Simulation summary

Zn2SnCuO4 (space group #12), under biaxial strain of +1.5% in the (001) plane, other dimensions fixed
functional: PET-OMat-S (machine-learned potential)
strain energy: 3.159 meV per atom
mean biaxial stress (tension positive): 2.421 GPa

ordered Cd0.5Zn0.5S0.5Se0.5 (space group #156), +1% (0001) biaxial strain
functional: Stillinger-Weber (force field)
strain energy: 2.025 meV per atom
mean biaxial stress (tension positive): 1.364 GPa

ordered GaP0.5As0.5 (space group #115), shear strain of +0.75% between the [110] and [001] directions
functional: MACE-MPA-0 (machine-learned potential)
strain energy: 0.197 meV per atom
shear stress τ: 0.379 GPa

TiMg2GeO6 (space group #146), -0.5% (0001) biaxial strain
functional: MACE-MPA-0 (machine-learned potential)
strain energy: 0.623 meV per atom
mean biaxial stress (tension positive): -1.962 GPa

InGaY2N4 (space group P-42m), +0.75% biaxial strain in the (100) plane
functional: SevenNet-0+D3(BJ) (machine-learned potential)
strain energy: 0.615 meV per atom
mean biaxial stress (tension positive): 0.807 GPa

molybdenum diselenide (MoSe2), two-dimensional crystal, uniaxial strain of +2% in the sheet plane, transverse to the shortest primitive vector
functional: SCAN
strain energy: 4.137 meV per atom
σ_2D (uniaxial, tensile positive): 2.106 N/m

WZ aluminum arsenide, shear strain of +4.5% between the [0001] and [11-20] directions
functional: LDA
strain energy: 4.520 meV per atom
shear stress τ: 1.426 GPa

K5AgSe3 (space group P-62m), -1.5% biaxial strain in the (0001) plane
functional: PBEsol
strain energy: 2.911 meV per atom
mean biaxial stress (tension positive): -0.872 GPa